compound; space group; system; theory; remark; result
zinc-blende SiC (3C, F-43m) with 6.25% Mg substitution on the Si sublattice (3.0×10²¹ dopants/cm³); -; without spin-orbit coupling, periodic arrangement of neutral dopant atoms, undoped bulk r2SCAN cell dimensions; TASK on r²SCAN geometries; "not checked against measurements; its carriers are neither clearly free nor bound"; "magnetic moment per dopant 2 μB; magnetic moment on Mg 0.05 μB; magnetic moment on Mg's neighbors 0.78 μB"
OH-terminated amorphous SiO2 (4.1 OH nm⁻²); -; "reaction O-H* + O-SnMe(NMe2)2* → (O)2SnMe(NMe2)* + HNMe2 (later ligand exchange; following O-H* + SnMe(NMe2)3 → O-SnMe(NMe2)2* + HNMe2; the grafted Sn is bonded to one O of the surface), periodic cell with a 1.45 nm² cross section"; transition-state theory on r²SCAN+rVV10; "this method missed its lab check on barriers; a higher saddle may lie on the way; one patch of a glass that a learned potential made; the products lie above the transition state"; "log10 of the rate constant of crossing the barrier in s⁻¹ (100 °C) 7.0; log10 of the rate constant of crossing the barrier in s⁻¹ (200 °C) 8.0; log10 of the rate constant of crossing the barrier in s⁻¹ (300 °C) 8.7; log10 of the rate constant of crossing the barrier in s⁻¹ (400 °C) 9.2"
O vacancy near the interface of SiO2 on the (0001) and (000-1) faces of 4H-SiC; -; 2.6 Å into the amorphous SiO2 from interface 2, the C face, (000-1), of 4H-SiC against SiO2, total charge 0, reaction: Si-Si + H2 → Si-H + H-Si; r²SCAN; "one path at one site in one model; not checked against measurements"; "energy of the initial state relative to the neutral site alone and H2 in the gas 0.04 eV; energy of the transition state relative to the neutral site alone and H2 in the gas 2.05 eV; energy of the final state relative to the neutral site alone and H2 in the gas -1.27 eV"
amorphous gallium zinc oxide with an atomic Ga:Zn ratio of 1:1; -; "O atom (neighbours Ga at 1.85 Å (which has 3 O), Ga at 1.87 Å (4 O), Zn at 1.94 Å (4 O); 2.4 Å from the defect) at an O vacancy with one H 3.2 Å away (charge 0; as H on metal; the missing O was bonded to 2 Ga and 1 Zn; the metals nearest to the vacant site are Ga at 1.6 Å, Zn at 1.7 Å, Zn at 2.6 Å, Ga at 3.1 Å and Ga at 3.2 Å)"; HSE06 on r²SCAN geometries; "not checked against measurements; a learned potential made the glass; this form is never the stable one in HSE06"; "isotropic ¹⁷O hyperfine coupling -17.4 MHz; principal ¹⁷O hyperfine value (smallest in size) -9.5 MHz; principal ¹⁷O hyperfine value (middle in size) -9.9 MHz; principal ¹⁷O hyperfine value (largest in size) -32.8 MHz"
4H-SiC(0001), with one OH on each top Si atom; -; band of the symmetric Mo-O stretch of O bonded to Mo (one mode per cell) at the reacting site after the step O-H* + MoO2Cl2 → O-MoO2Cl* + HCl, 1.0 nm² cell; PBEsol; "an idealized termination; the product may have lower forms"; mean length of the stretching bonds 1.691 Å
cubic Sc2O3; -; Zr_{Sc}–H_{i} complex, charge 0, C1 symmetry, local vibrational mode: the highest of 3; HSE06 at r²SCAN's lattice; -; harmonic wavenumber (80-site cell, one k-point) 1462 cm-1
splitting of adsorbed Al(C2H5)2Cp into adsorbed Al(C2H5)Cp and adsorbed C2H5 on Al/Ni-terminated NiAl(110); -; -; harmonic transition-state theory on rev-vdW-DF2; "this method missed its lab check on barriers; an adsorbate's ring lies on the surface, and has nearly left its metal"; "log10 of the forward rate constant in s⁻¹ (200 °C) 9.1; log10 of the forward rate constant in s⁻¹ (300 °C) 9.8; log10 of the forward rate constant in s⁻¹ (400 °C) 10.3"
monoanion [Ti(C2H5O7P2)(OH)(H2O)3]⁻ in water solution; -; "octahedral, doublet, ligand bound by 2 phosphoryl O, protonated at alcohol O and phosphoryl O; ligand, in any protonation state: 1-hydroxyethane-1,1-diphosphonate"; B3LYP-D4/C-PCM with 12 explicit outer waters; -; "mean bond length from Ti to the ligand's phosphoryl O 2.025 Å; mean bond length from Ti to hydroxide 1.917 Å; mean bond length from Ti to water 2.162 Å; number of hydrogen bonds donated to the outer waters 5; number of hydrogen bonds accepted from the outer waters 10"
cyclo[CCHCHCHCH] adsorbed on Si-terminated MnP-type RhSi(011) (axes b < a < c) precovered with 12.6 Si per nm²; -; simulation cell of 1.58 nm² in the surface plane; rev-vdW-DF2; "this method missed its lab check on clean surfaces; the surface itself rearranges; the search may have missed a lower arrangement of the layer"; "formation energy (against CH4(g) and H2(g)) 5.34 eV; change in adsorption energy from the clean surface (positive if weaker) -0.23 eV"
initially bare amorphous InGaZnO4, then modified (O replaced by 2 F: 7.7 per nm²); -; recoil ejection of InF from the surface, kick along the outward normal to the group InF as a whole with ligands that it shared with its neighbours, which has 2 In-O, 3 In-F and 1 F-Zn bonds to the surface and whose In lies 1.78 Å below the highest atom, 1.16 nm² cell at 0 K; r²SCAN; "a learned potential made the glass; on a coarse k-mesh that may miss the band edges"; calculated band gap of the slab (before the kick) 2.06 eV
gaseous MoCpBr2; -; name: dibromo(cyclopentadienyl)molybdenum; binary-encounter-Bethe (BEB) theory on G0W0 levels//ωB97X-D3(BJ); not checked against measurements; "total electron-impact ionization cross section at 8 eV 0.0409 Å²; total electron-impact ionization cross section at 10 eV 0.618 Å²; total electron-impact ionization cross section at 12 eV 2.76 Å²; total electron-impact ionization cross section at 15 eV 6.64 Å²; total electron-impact ionization cross section at 20 eV 12.6 Å²; total electron-impact ionization cross section at 30 eV 20.2 Å²"
sphalerite (ZnS); -; Na_{Zn} center; r²SCAN with HSE06 band edges; "a further charge may be stable; this method missed its lab check"; "highest stable charge 0.00 e; lowest stable charge -1 e"
the reaction MoO2(acac)2* → MoO2(CH3C(O)CC(CH3)O)(acac)* + H* on Mo(110) precovered with 1.1 acac per nm²; -; 1.75 nm² cell, acac: acetylacetonate; optB88-vdW//rev-vdW-DF2; "the same calculation in rev-vdW-DF2 missed its lab check on clean surfaces' barriers; the program warned about an electronic state; the barrier may be far too high, as the path may not begin at the reactant's lowest pose; the search may have missed a lower arrangement of the layer"; activation barrier from the adsorbed reactant 0.90 eV
β-Ga2O3; C2/m, no. 12; Ir_{Ga} center, charge +2, spin 1, on the Ga site with 6 O at a mean 2.00 Å, about Cs symmetry, nucleus: Ga with 6 O at 1.91 to 2.11 Å, 3.13 Å from the atom with the most spin, mean of 2 alike; HSE06; -; "quadrupole coupling eQVzz/h of ⁶⁹Ga 14.0 MHz; field-gradient asymmetry η 0.31; net spin on the atom (in its Voronoi cell) -0.002 electrons; net s spin on the atom (in its PAW sphere) -0.001 electrons; net p spin on the atom (in its PAW sphere) -0.001 electrons"
amorphous indium gallium oxide with an atomic In:Ga ratio of 1:2; -; "H atom (neighbours Ga at 1.54 Å (which has 3 O), Ga at 2.11 Å (5 O); nearest O at 2.37 and 2.42 Å) at an O vacancy with one H 4.3 Å away (charge +1; as H on metal; the missing O was bonded to 1 In and 2 Ga; the metals nearest to the vacant site are Ga at 1.9 Å, In at 2.0 Å, Ga at 2.3 Å, In at 2.9 Å and Ga at 3.5 Å)"; HSE06 on r²SCAN geometries; "such values missed their lab check, which had only other elements; a learned potential made the glass"; "quadrupole coupling C_Q of ²H 0.087 MHz; field-gradient asymmetry η 0.23"
zinc-blende InP; F-43m; vacancy of P next to interstitial H, charge +1, spin 1/2, about Cs symmetry, nucleus: P with 4 In at 2.55 to 2.56 Å, 6.46 Å from the atom with the most spin, mean of 2 alike; HSE06; "this charge is never the stable one; the isotropic part lacks core polarization"; "principal ³¹P hyperfine value (smallest in size) 35.7 MHz; principal ³¹P hyperfine value (middle in size) 36.2 MHz; principal ³¹P hyperfine value (largest in size) 50.3 MHz"
aqueous cleavage of the Si-O bond of Si(OH)2-O in the ring Si(OH)2O(SiH2O)3 (a cluster model of SiO2) by F⁻ with NH4⁺; -; explicit solvation by 3 extra waters, 1 molar etchant in preassociated form, associative channel; ωB97M-V/C-PCM//B3LYP-D4; this method missed its lab check; "Gibbs energy of the reactant complex relative to the separated reactants (25 °C) 15.7 kJ/mol; Gibbs energy of the first transition state relative to the separated reactants (Si-F forms, 25 °C) 42.5 kJ/mol; Gibbs energy of the intermediate relative to the separated reactants (adduct, 25 °C) 20.3 kJ/mol; Gibbs energy of the second transition state relative to the separated reactants (Si-O breaks, 25 °C) 61.2 kJ/mol; Gibbs energy of the product complex relative to the separated reactants (25 °C) 27.3 kJ/mol"
Zr diffusion along the Rh(111)/Ti-terminated TiN(111) coincidence interface; -; coincidence-site match of 16:13 surface cells, θ = 13.9°, TiN strain -0.4%, -0.4%; RPBE; "the same calculation in r2SCAN missed its lab check; an idealized interface; metastable, as the host can rebuild around the defect"; segregation energy from its most stable site in bulk Rh (negative if bound) 0.00 eV
amorphous indium zinc oxide with an atomic In:Zn ratio of 1:2; -; "O atom (bonded to 1 In and 3 Zn; 2.71 Å from the defect) at interstitial H (charge +1; as a hydroxyl; nearest metals Zn at 2.5 Å, In at 2.6 Å, Zn at 2.6 Å, Zn at 2.6 Å and In at 3.0 Å)"; r²SCAN; "not checked against measurements; a learned potential made the glass; includes a lasting rearrangement of the glass; without the cell's charged background, about 0.2 eV higher per unit of positive charge; with the core hole its sign may differ"; "initial-state O 1s binding-energy shift (relative to its element's mean in the defect-free film) 0.07 eV; initial-state O 1s binding-energy shift (relative to the same atom without the defect) -0.20 eV"
clean Ir(111); -; ordered monolayer of the carboxylic acid C13H26O2 (R-COOH → RCOO* + ½ H2, R = dodecyl), Γ = 4.49 molecules nm⁻², 2/cell; r²SCAN+rVV10 on rev-vdW-DF2 geometries; "this kind of calculation missed its lab check; such changes were mostly too negative"; change in work function on coating -2.01 eV
amorphous Al2O3 on an amorphous InGaZnO4 substrate; -; "Ga atom (bonded to 4 O at 1.80 to 2.01 Å and 1 F at 2.04 Å; bonded to the added F; 5.3 Å into the amorphous InGaZnO4 from the interface) at an O vacancy with added F (charge +1; 6.3 Å into the amorphous InGaZnO4 from the interface) in a stack"; PBEsol ΔSCF on HSE06 geometries; "atoms' shifts narrowly missed their lab check; one small model of the interface"; "core-level Ga 2p binding-energy shift (relative to the mean line inside the amorphous InGaZnO4 without the defect) 0.41 eV; initial-state part of the Ga 2p shift (relative to the mean line inside the amorphous InGaZnO4 without the defect) 0.36 eV; final-state (screening) part of the Ga 2p shift (relative to the mean line inside the amorphous InGaZnO4 without the defect) 0.05 eV"
Ni1 Si2; Fm-3m, no. 225; vacancy-assisted Na migration, substituting for Si, as a complex with a vacant Si site; optB86b-vdW on r²SCAN geometries; not checked against measurements; solute-vacancy binding energy (positive if they attract) 0.08 eV
hydroxylated monoclinic HfO2 (-111) with terminal and bridging OH densities of 2.3 and 2.3 nm⁻²; -; one impact of a neutral 25 eV Ar atom, along the normal, straight-in line passing 0.89 Å from O (z = −1.8 Å) and 1.97 Å from O (z = −1.3 Å), z from the top, slab at 0 K, depth convention positive below the host's highest atom; r²SCAN molecular dynamics; "the total energy wasn't well conserved; one trajectory, not a mean"; "gain in potential energy (at 201 fs) 10.14 eV; gain in potential energy (at 527.6 fs) 6.47 eV"
6-cation-layer rutile (P42/mnm) TiO2(100) slab in vacuum; -; 2×2 cell with per-face substitution 1 × (3 O ⟶ 2 N), 54 Å² cell area; r²SCAN+rVV10; "not checked against measurements; these methods wrongly put other TiO2 phases below rutile"; energy relative to the bulk rutile (P42/mnm) phase and free NH3 and H2O at 0 K 745.0 meV per cation
hydrogen-terminated silicon (100)-(2×1) with one hydrogen atom at each end of every dimer; -; gain peak (mostly the antisymmetric deformation of CH3 bonded to C) in the infrared difference spectrum (after less before, reacting groups only, field normal to the surface, 20 cm-1 line width) of the step Si-H* + Hf(MeCp)2Me(OMe) → Si-Hf(MeCp)2(OMe)* + CH4, lateral cell size 1.2 nm²; r²SCAN+rVV10; the product may have lower forms; harmonic wavenumber 1488 cm-1
Ni(Me-amd)2/CH3OH thermal ALD of Ni on Ni(111); -; doses: 10 Pa for 2 s then 100 Pa for 10 s, with 5 s purges, Me-amd: N,N'-dimethylacetamidinate; a mean-field microkinetic model on r²SCAN+rVV10//rev-vdW-DF2 (worse than guessing on published processes); "this model missed its lab check; the model has no sink for the precursor's carbon, so any that stays limits growth; no growth of Ni, with solid C favoured; that may be false, as this functional puts deposition too far uphill"; "net Ni growth per cycle (100 °C) 0.00 atoms/nm²; net Ni growth per cycle (200 °C) 0.00 atoms/nm²; net Ni growth per cycle (300 °C) 0.00 atoms/nm²; net Ni growth per cycle (400 °C) 0.00 atoms/nm²"
bixbyite In2O3; -; Mo_{In}–N_{O} complex, q = +2, point group C1; HSE06 at r²SCAN's lattice; -; bond length N-Mo (at the defect) 1.730 Å
regular Al atom (as a self-trapping site) near the interface of amorphous Al2O3 on amorphous InGa3Zn2O8; -; 1.9 Å into the amorphous Al2O3 from interface 2, at a site bonded to 4 O, Fermi level at the VBM of amorphous InGa3Zn2O8; HSE06; "one site in one model; not checked against measurements"; formation energy from the neutral site as built (charge 0) 0.00 eV
amorphous In-Ga-Zn oxide (In:Ga:Zn = 1:2:1); -; "O atom (neighbours In at 2.11 Å (which has 5 O), Zn at 2.13 Å (5 O), In at 2.16 Å (5 O), In at 2.23 Å (6 O); 3.18 Å from the defect) at an O vacancy holding one H (charge 0; as H on metal; the missing O was bonded to 1 In, 2 Ga and 1 Zn; nearest metals Ga at 1.8 Å, In at 1.9 Å, Zn at 2.6 Å, Ga at 2.6 Å and In at 3.6 Å)"; r²SCAN; "not checked against measurements; a learned potential made the glass; this form is never the stable one in HSE06"; "isotropic ¹⁷O hyperfine coupling -25.8 MHz; principal ¹⁷O hyperfine value (smallest in size) -15.6 MHz; principal ¹⁷O hyperfine value (middle in size) -15.7 MHz; principal ¹⁷O hyperfine value (largest in size) -46.1 MHz"
aqueous [WO2(C2H3O2)(OH)(H2O)2]; -; "octahedral, singlet, ligand bound by 1 carboxyl O; ligand, in any protonation state: acetate"; ωB97M-V/SMD//B3LYP-D4 with 12 explicit outer waters; -; total intrinsic atomic orbital charge on the outer waters 0.14 e
F1 Li1; Fm-3m, no. 225; cleavage along the (210) plane, cleaved between atomic layers 0.89 Å apart, each surface terminated by both Li and F; PBEsol on rescaled r²SCAN geometries; not checked against measurements; "relaxed work of separation (both faces together, in the 1×1 cell) 1.215 J/m²; rigid work of separation (both faces together, unrelaxed) 1.487 J/m²; peak traction (in rigid separation, estimated at r2SCAN's peak opening) 11.2 GPa"
In-Ga-Zn oxide (amorphous, 1:4:1 metal atomic ratio); -; O atom (bonded to 1 In, 1 Ga and 2 Zn at 1.88 to 2.42 Å), quenched structure 3, no defects; LAK on r²SCAN geometries; "such values missed their lab check; a learned potential made the glass"; quadrupole coupling C_Q of ¹⁷O 4.50 MHz